DFT results

Within BEEF-vdW on rev-vdW-DF2 geometries, an ordered monolayer of the phosphonic acid C10H6F17O3P (R-PO(OH)2 → RPO3H* + ½ H2, R = 1H,1H,2H,2H-perfluorodecyl) on (0001) face of bare cobalt (Γ = 2.72 molecules nm⁻², 1/cell) (remark: not checked against measurements) is found to have a reaction energy per molecule (from the uncoated surface and the gas, negative if favourable) of -1.68 eV and a work function of the uncoated surface of 5.14 eV.
An ordered monolayer of the carboxylic acid C13H23F3O2 (R-COOH → RCOO* + H*, R = 12,12,12-trifluorododecyl, H* on a surface anion) on bare rutile SnO2(110) (Γ = 4.66 molecules nm⁻², 2/cell) was studied in optB88-vdW on rev-vdW-DF2 geometries (remark: not checked against measurements; sensitive to the slab's thickness; not every molecule is bonded to the surface; protons moved, so the layer isn't quite the equation's product), where its reaction energy per molecule (from the uncoated surface and the gas, negative if favourable) equals -3.30 eV.
Within rev-vdW-DF2, an ordered monolayer of the carboxylic acid C9H18O2 (R-COOH → RCOO* + H*, R = octyl, H* on a surface anion) on bare rutile GeO2(110) (Γ = 2.8 molecules nm⁻², 1/cell) (remark: not checked against measurements; sensitive to the slab's thickness) is found to have a reaction energy per molecule (from the uncoated surface and the gas, negative if favourable) of -2.52 eV and a reaction energy per area (from the uncoated surface and the gas, negative if favourable) of -7.1 eV/nm².
Within rev-vdW-DF2, an ordered monolayer of the phosphonic acid C6H7O3P (R-PO(OH)2 → RPO3H* + ½ H2, R = phenyl) on bare WC(0001), ending in W (Γ = 3.9 molecules nm⁻², 2/cell) (remark: not checked against measurements) is found to have a reaction energy per molecule (from the uncoated surface and the gas, negative if favourable) of -3.11 eV, a reaction energy per area (from the uncoated surface and the gas, negative if favourable) of -12.1 eV/nm² and a work function of the uncoated surface of 5.12 eV.
Within optB88-vdW on rev-vdW-DF2 geometries, an ordered monolayer of the phosphonic acid C11H25O3P (R-PO(OH)2 → RPO3H* + ½ H2, R = undecyl) on (111) face of bare silver (Γ = 4.63 molecules nm⁻², 1/cell) (remark: not checked against measurements) is found to have a reaction energy per molecule (from the uncoated surface and the gas, negative if favourable) of -2.43 eV.
An ordered monolayer of the carboxylic acid C12H25NO2 (R-COOH → RCOO* + H*, R = 11-aminoundecyl, H* on a surface anion) on (001) face of bare monoclinic WO3 (Γ = 1.84 molecules nm⁻², 1/cell) was studied in r2SCAN+rVV10 on rev-vdW-DF2 geometries (remark: not checked against measurements; protons moved, so the layer isn't quite the equation's product), where its reaction energy per molecule (from the uncoated surface and the gas, negative if favourable) equals -2.25 eV.
An ordered monolayer of the sulfonic acid C10H5F17O3S (R-SO3H → RSO3* + H*, R = 1H,1H,2H,2H-perfluorodecyl, H* on a surface anion) on bare β-Ga2O3(010) (1.46 molecules per nm², 1 per cell) was studied in optB88-vdW on rev-vdW-DF2 geometries (remark: not checked against measurements; the uncoated surface has a lower, rebuilt form), where its reaction energy per molecule (from the uncoated surface and the gas, negative if favourable) equals -4.57 eV.
Within r2SCAN+rVV10 on rev-vdW-DF2 geometries, an ordered monolayer of the thiol C11H24S (R-SH → RS* + ½ H2, R = undecyl) on (110) face of bare tantalum (Γ = 4.35 molecules nm⁻², 1/cell) (remark: not checked against measurements) is found to have a reaction energy per molecule (from the uncoated surface and the gas, negative if favourable) of -3.89 eV and a work function of the uncoated surface of 5.01 eV.
An ordered monolayer of the carboxylic acid C12H25NO2 (R-COOH → RCOO* + ½ H2, R = 11-aminoundecyl) on bare Au(111) (5.49 molecules per nm², 2 per cell) was studied in optB88-vdW on rev-vdW-DF2 geometries (remark: not checked against measurements; without the herringbone reconstruction), where its reaction energy per molecule (from the uncoated surface and the gas, negative if favourable) equals -1.30 eV.
An ordered monolayer of the carboxylic acid C13H26O2 (R-COOH → RCOO* + ½ H2, R = dodecyl) on bare θ-TaN(0001), ending in Ta (Γ = 5.38 molecules nm⁻², 2/cell) was studied in r2SCAN+rVV10 on rev-vdW-DF2 geometries (remark: not checked against measurements; the uncoated surface has a lower, rebuilt form; a carboxylate has bent over, and binds through its carbon too), where its reaction energy per molecule (from the uncoated surface and the gas, negative if favourable) equals -3.87 eV.
Within r2SCAN+rVV10 on rev-vdW-DF2 geometries, an ordered monolayer of the amine C4H11N (R-NH2 → RNH2*, R = butyl) on (0001) face of bare titanium (Γ = 5.39 molecules nm⁻², 2/cell) (remark: not checked against measurements; r2SCAN+rVV10's magnetism here may be an artefact; without spin, though the layer may be magnetic) is found to have a reaction energy per molecule (from the uncoated surface and the gas, negative if favourable) of -1.35 eV.
Within rev-vdW-DF2, an ordered monolayer of the alkyne C8H6 (R-C≡CH → RCC* + ½ H2, R = phenyl) on (100) face of bare copper (Γ = 4.51 molecules nm⁻², 2/cell) (remark: not checked against measurements) is found to have a reaction energy per molecule (from the uncoated surface and the gas, negative if favourable) of -1.41 eV, a reaction energy per area (from the uncoated surface and the gas, negative if favourable) of -6.4 eV/nm² and a work function of the uncoated surface of 4.81 eV.
Within rev-vdW-DF2, an ordered monolayer of the amine C18H39N (R-NH2 → RNH2*, R = octadecyl) on bare w-ZnO(10-10) (Γ = 2.98 molecules nm⁻², 1/cell) (remark: not checked against measurements) is found to have a reaction energy per molecule (from the uncoated surface and the gas, negative if favourable) of -2.90 eV and a reaction energy per area (from the uncoated surface and the gas, negative if favourable) of -8.6 eV/nm².
An ordered monolayer of the phosphonic acid C11H23O3P (R-PO(OH)2 → RPO3H* + ½ H2, R = undec-10-enyl) on bare TiN(100) (3.2 molecules per nm², 2 per cell) was studied in rev-vdW-DF2 (remark: not checked against measurements), where its reaction energy per molecule (from the uncoated surface and the gas, negative if favourable) equals -3.77 eV, its reaction energy per area (from the uncoated surface and the gas, negative if favourable) equals -12.1 eV/nm² and its work function of the uncoated surface equals 3.18 eV.
Within BEEF-vdW on rev-vdW-DF2 geometries, an ordered monolayer of the amine C10H6F17N (R-NH2 → RNH2*, R = 1H,1H,2H,2H-perfluorodecyl) on pristine (110) face of NiAl (Γ = 2.47 molecules nm⁻², 2/cell) (remark: not checked against measurements) is found to have a reaction energy per molecule (from the uncoated surface and the gas, negative if favourable) of -1.52 eV and a work function of the uncoated surface of 4.89 eV.
Within rev-vdW-DF2, an ordered monolayer of the phosphonic acid C12H27O3P (R-PO(OH)2 → RPO3* + H2, R = dodecyl) on (111) face of bare aluminum (Γ = 3.63 molecules nm⁻², 1/cell) (remark: not checked against measurements; a thicker slab binds a little more weakly) is found to have a reaction energy per molecule (from the uncoated surface and the gas, negative if favourable) of -4.12 eV and a reaction energy per area (from the uncoated surface and the gas, negative if favourable) of -14.9 eV/nm².
Within rev-vdW-DF2, an ordered monolayer of the alcohol C4H10O (R-OH → RO* + H*, R = butyl, H* on a surface anion) on pristine (100) face of MgO (Γ = 3.79 molecules nm⁻², 1/cell) (remark: not checked against measurements; protons moved, so the layer isn't quite the equation's product) is found to have a reaction energy per molecule (from the uncoated surface and the gas, negative if favourable) of -0.98 eV and a reaction energy per area (from the uncoated surface and the gas, negative if favourable) of -3.7 eV/nm².
Within optB88-vdW on rev-vdW-DF2 geometries, an ordered monolayer of the carboxylic acid C9H18O2 (R-COOH → RCOO* + ½ H2, R = octyl) on (110) face of bare niobium (Γ = 4.34 molecules nm⁻², 1/cell) (remark: not checked against measurements; a carboxylate has bent over, and binds through its carbon too) is found to have a reaction energy per molecule (from the uncoated surface and the gas, negative if favourable) of -4.04 eV.
Within optB88-vdW on rev-vdW-DF2 geometries, an ordered monolayer of the phosphonic acid C6H7O3P (R-PO(OH)2 → RPO3H* + ½ H2, R = phenyl) on (111) face of bare palladium (Γ = 3.81 molecules nm⁻², 2/cell) (remark: not checked against measurements; r2SCAN+rVV10's magnetism here may be an artefact) is found to have a reaction energy per molecule (from the uncoated surface and the gas, negative if favourable) of -1.60 eV.
An ordered monolayer of the phosphonic acid C6H7O3P (R-PO(OH)2 → RPO3H* + ½ H2, R = phenyl) on bare ZrN(100) (3.18 molecules per nm², 1 per cell) was studied in BEEF-vdW on rev-vdW-DF2 geometries (remark: not checked against measurements), where its reaction energy per molecule (from the uncoated surface and the gas, negative if favourable) equals -3.83 eV and its work function of the uncoated surface equals 2.70 eV.
Within BEEF-vdW on rev-vdW-DF2 geometries, an ordered monolayer of the phosphonic acid C7H9O3P (R-PO(OH)2 → RPO3H* + ½ H2, R = benzyl) on bare RuAl(110) (3.99 molecules per nm², 2 per cell) (remark: not checked against measurements; r2SCAN+rVV10's magnetism here may be an artefact) is found to have a reaction energy per molecule (from the uncoated surface and the gas, negative if favourable) of -1.85 eV and a work function of the uncoated surface of 4.91 eV.
An ordered monolayer of the phosphonic acid C11H23O3P (R-PO(OH)2 → RPO3H* + H*, R = undec-10-enyl, H* on a surface anion) on bare rutile TiO2(110) (Γ = 2.61 molecules nm⁻², 1/cell) was studied in BEEF-vdW on rev-vdW-DF2 geometries (remark: not checked against measurements; sensitive to the slab's thickness), where its reaction energy per molecule (from the uncoated surface and the gas, negative if favourable) equals -2.60 eV.
An ordered monolayer of the phosphonic acid C6H6F9O3P (R-PO(OH)2 → RPO3H* + H*, R = 1H,1H,2H,2H-perfluorohexyl, H* on a surface anion) on pristine (10-10) face of GaN (Γ = 2.43 molecules nm⁻², 2/cell) was studied in optB88-vdW on rev-vdW-DF2 geometries (remark: not checked against measurements; protons moved, so the layer isn't quite the equation's product), where its reaction energy per molecule (from the uncoated surface and the gas, negative if favourable) equals -5.88 eV.
Within rev-vdW-DF2, an ordered monolayer of the phosphonic acid C2H7O3P (R-PO(OH)2 → RPO3H* + ½ H2, R = ethyl) on bare Pt(111) (3.75 molecules per nm², 1 per cell) (remark: not checked against measurements) is found to have a reaction energy per molecule (from the uncoated surface and the gas, negative if favourable) of -0.97 eV, a reaction energy per area (from the uncoated surface and the gas, negative if favourable) of -3.6 eV/nm² and a work function of the uncoated surface of 5.98 eV.
An ordered monolayer of the alkene C8H8 (C-H* + R-CH=CH2 → C-CH2CH2R*, R = phenyl) on H-terminated diamond(111), with one H on each top C atom (Γ = 3.65 molecules nm⁻², 1/cell) was studied in rev-vdW-DF2 (remark: not checked against measurements), where its reaction energy per molecule (from the uncoated surface and the gas, negative if favourable) equals -0.52 eV and its reaction energy per area (from the uncoated surface and the gas, negative if favourable) equals -1.9 eV/nm².
An ordered monolayer of the thiol C6H6S (R-SH → RS* + ½ H2, R = phenyl) on pristine (100) face of TiC (Γ = 4.29 molecules nm⁻², 2/cell) was studied in rev-vdW-DF2 (remark: not checked against measurements), where its reaction energy per molecule (from the uncoated surface and the gas, negative if favourable) equals -0.96 eV, its reaction energy per area (from the uncoated surface and the gas, negative if favourable) equals -4.1 eV/nm² and its work function of the uncoated surface equals 4.68 eV.
An ordered monolayer of the amine C12H27N (R-NH2 → RNH2*, R = dodecyl) on bare CoSi2(111), ending in a Si-Co-Si trilayer (4.1 molecules per nm², 2 per cell) was studied in optB88-vdW on rev-vdW-DF2 geometries (remark: not checked against measurements; not every molecule is bonded to the surface), where its reaction energy per molecule (from the uncoated surface and the gas, negative if favourable) equals -2.05 eV.
Within BEEF-vdW on rev-vdW-DF2 geometries, an ordered monolayer of the alkyne C8H6 (Ge-H* + R-C≡CH → Ge-CH=CHR*, R = phenyl) on H/Ge(111) (1 ML, on-top sites) (Γ = 3.61 molecules nm⁻², 2/cell) (remark: not checked against measurements) is found to have a reaction energy per molecule (from the uncoated surface and the gas, negative if favourable) of -2.08 eV.
Within optB88-vdW on rev-vdW-DF2 geometries, an ordered monolayer of the amine C10H6F17N (R-NH2 → RNH2*, R = 1H,1H,2H,2H-perfluorodecyl) on (111) face of bare nickel (Γ = 3.21 molecules nm⁻², 1/cell) (remark: not checked against measurements) is found to have a reaction energy per molecule (from the uncoated surface and the gas, negative if favourable) of -2.22 eV.
An ordered monolayer of the aminosilane C22H49NSi (O-H* + R-SiMe2(NMe2) → O-SiMe2R* + HNMe2, R = octadecyl) on α-quartz SiO2(10-10) with 7.6 vicinal silanols per nm² (Γ = 2.55 molecules nm⁻², 2/cell) was studied in optB88-vdW on rev-vdW-DF2 geometries (remark: not checked against measurements), where its reaction energy per molecule (from the uncoated surface and the gas, negative if favourable) equals -2.64 eV.
An ordered monolayer of the alcohol C4H10O (R-OH → RO* + H*, R = butyl, H* on a surface anion) on bare monoclinic ZrO2(001) (2.48 molecules per nm², 2 per cell) was studied in r2SCAN+rVV10 on rev-vdW-DF2 geometries (remark: not checked against measurements; the surface may rebuild to a lower form), where its reaction energy per molecule (from the uncoated surface and the gas, negative if favourable) equals -2.52 eV.
Within rev-vdW-DF2, an ordered monolayer of the amine C8H19N (R-NH2 → RNH2*, R = octyl) on bare Ir(111) (4.49 molecules per nm², 2 per cell) (remark: not checked against measurements; a thicker slab probably binds a little more strongly) is found to have a reaction energy per molecule (from the uncoated surface and the gas, negative if favourable) of -1.63 eV and a reaction energy per area (from the uncoated surface and the gas, negative if favourable) of -7.3 eV/nm².